DFT results

Task: estimate the RPBE on rescaled r2SCAN geometries result for a neutral N vacancy in Ta5N6 [P63/mcm] (removed N referred to the pure element) (remark: not checked against measurements; the real crystal is probably full of vacancies, unlike this ideal one).
Answer: formation enthalpy 1.98 eV

Task: estimate the rev-vdW-DF2 result for SiH₂I* on acac-precovered CoSi(100) (mixed Co–Si termination, 2.6 acac ligands/nm²) (1.56 nm² cell, acac: acetylacetonate) (remark: this method missed its lab check on clean surfaces; the clean surface's cell may differ in width).
Answer: change in adsorption energy relative to the clean surface (positive = weaker binding) 1.40 eV

Task: estimate the HSE06 on r2SCAN geometries result for an O atom (bonded to 2 In and 1 Zn; 2.96 Å from the defect) at an O vacancy holding one H (charge +1; as H on metal; the missing O was bonded to 4 In; nearest metals In at 1.9 Å, In at 2.4 Å, In at 2.4 Å, In at 2.8 Å and Zn at 3.5 Å) in amorphous In-Zn-O with In:Zn = 2:1 (remark: such values missed their lab check; a learned potential made the glass).
Answer: ¹⁷O NMR quadrupolar coupling parameter C_Q 4.99 MHz

Task: estimate the GGA-PBEsol result for the band of the Si-O stretch of OH bonded to Si (mixed with the bend of OH bonded to Si; one mode per cell) at the reacting site after the step O-Hf(OMe)3* → O-HfH(OMe)2* + H2C=O (earlier: Hf(OMe)4 monomer binds at O-H and loses OMe as MeOH) on hydroxylated α-cristobalite SiO₂(101) (single silanols, 4.9 OH/nm²) (computational cell 1.6 nm² in area) (remark: such values missed their lab check in r2SCAN+rVV10; another conformer than in r2SCAN+rVV10; the product may have lower forms).
Answer: harmonic frequency 917 cm⁻¹

Q: What does rev-vdW-DF2 on r2SCAN+rVV10 geometries give for the reaction Si-N + CH3OH → Si-OCH3 + H-N of one molecule with one Si-N bond in amorphous Si₄₀O₄₀N₁₈C₁₀H₁₄ cell representing SiOCN with 11 at.% H (Si–N scission at a site chosen as representative, 1.78 Å bond, target Si bound to 1 O, 2 N and 1 C, leaving-group N shared by 3 Si with its other bonds at 109° and 126° to the cleaved one) (remark: the same calculation in r2SCAN+rVV10 missed its lab check on reaction energies; the glass is a bond-switching model; the attacked bond doesn't fully break)?
A: The reaction energy relative to the gas-phase molecule and the pristine glass (negative = exothermic) is 1.63 eV.

Task: estimate the r2SCAN+rVV10 result for atomic nitrogen adsorbed on the clean (101̄0) facet of Ru (adsorbate loading of 1.09 per nm²).
Answer: Q_Bader(adsorbate), net -0.89 e, adsorption-induced work function change 0.15 eV and adsorbate magnetic moment, Hirshfeld spin analysis, magnitude 0.00 μB

Q: What does PBE0-D3(BJ) on r2SCAN+rVV10 geometries give for the reaction Ge-O + CH3OH → Ge-OCH3 + H-O of one molecule with one Ge-O bond in GeO₂ in non-crystalline form (single reaction site picked for a low TS: breaking bond 1.75 Å, first shell of attacked Ge 4 O, first shell of leaving O 2 Ge, angle at leaving atom 113°) (remark: a learned potential made the glass)?
A: The theoretical E_g(Γ) before the molecule arrives is 5.89 eV and the theoretical band gap E_g of the simulation cell (Γ point, pre-reactive complex) is 5.69 eV.

Q: What does r2SCAN+rVV10 give for a C atom (in C8H19O3Ti; bonded to 3 H and C; one of 6 alike) of the adsorbed product of the step O-Ti(OtBu)3* + H2O → O-Ti(OH)(OtBu)2* + tBuOH (earlier: Ti(OtBu)4 binds at O-H and loses OtBu as tBuOH) on hydroxylated (001) surface of anatase TiO₂ with 4.7 terminal OH groups per nm² (coverage = 0.78/nm2) (remark: the real surface's full reconstruction is left out; the product may have lower forms)?
A: The C-H bond distance is 1.09 Å, the bonded C–C distance is 1.52 Å and the height along the surface normal, measured from the adsorbate-free slab's topmost heavy atom is 3.9 Å.

Task: estimate the HSE result for a single Si vacancy in the near-interface region of Si₄O₅N₂ on (001)-oriented Si (1.0 Å from interface 1 into the Si, bonds to 1 O and 3 Si) (remark: one site in one model; its rebonding leaves an atom further out short of a bond).
Answer: total spin moment in charge state +2 0.00 μB and shortest distance between neighboring atoms across the vacancy, O-Si, charge state +2 1.67 Å

Task: estimate the RPBE//rev-vdW-DF2 result for the reaction SiH4* → SiH3* + H* on Si-terminated MnP-type RhSi(011) (axes b < a < c) precovered with 4.4 PF3 per nm² (1.58 nm² cell) (remark: an adsorbed state may be short-lived; it may split as it lands; no saddle was found on the path; the reactant is unbound in this method, so this means little).
Answer: top of the proposed energy profile, referenced to the adsorbed reactant 0.52 eV

Q: What does r2SCAN+rVV10 give for the reaction O-H* + WCl6 → O-WCl5* + HCl (first ligand exchange) on hydroxylated α-Al2O3(0001), with 15.3 bridging OH per nm² (1.37 nm² cell) (remark: the saddle covers only a later part of the step)?
A: The saddle-point distance R(H···Cl) of the bond formed in the reaction is 1.62 Å, the saddle-point distance R(W···O) of the bond formed in the reaction is 1.76 Å, the saddle-point distance R(O···H) of the bond broken in the reaction is 1.14 Å and the saddle-point distance R(W···Cl) of the bond broken in the reaction is 3.29 Å.

Q: What does PW6B95-D3(BJ)//ωB97X-D3(BJ) give for the gas-phase insertion Pt(CH3)3Cp + SiHCl → Pt(SiHClCH3)(CH3)2Cp (remark: the same calculation in ωB97M-V missed its lab check on transition metals' reaction enthalpies)?
A: The enthalpy change from reactants to products at 298 K is -334.5 kJ mol⁻¹.

Task: estimate the GGA-PBEsol result for randomly placed Ta atoms on Mo sites in Mo [Im-3m] (25.0 per 100 lattice sites).
Answer: DOS at E_F 0.47 states/(eV atom)

Task: estimate the r2SCAN+rVV10 result for the ligand transfer F* + Si(CH3)3(OCH3) → OCH3* + SiF(CH3)3, which hands OCH3 to a top Li atom (originally bonded to 5 F) on (100) surface of LiF (periodic surface cell, 1.18 nm² in area) (remark: a surface atom is also pulled from its site; the product has a lower form).
Answer: difference in zero-point vibrational energy between the separated products and the separated reactants 0.05 eV

Q: What does r2SCAN+rVV10 give for the reaction OH* + H* → O* + H2(g) (elimination from an adsorbed fragment; the group's H leaves with the other site's H) at two bonded surface atoms (In-OH and N-H) on otherwise clean InN(10-10) (1.61 nm² cell) (remark: not checked against measurements; its electronic state is in doubt; the path's product lies well above the lowest; the surface rearranged as it relaxed)?
A: The surface reaction energy excluding product desorption is 4.57 eV and the energy of desorption of the gaseous product is 0.11 eV.

Q: What does HSE give for an interstitial H atom near the interface of a SiO₂ layer on Ge(001) (4.2 Å into Ge, measured from interface 2, 2 Ge bonds (q = +1), 1 Ge bonds (q = -1)) (remark: one site in one model; this method missed its lab check)?
A: The Fermi-contact term A_iso for Ge-73, atom of highest spin density, q = 0 is -74.8 MHz.